At the HLE16 level, Cd2ZnSSe2 (space group Cmc2_1) shows an effective mass of electrons of 0.20 mₑ.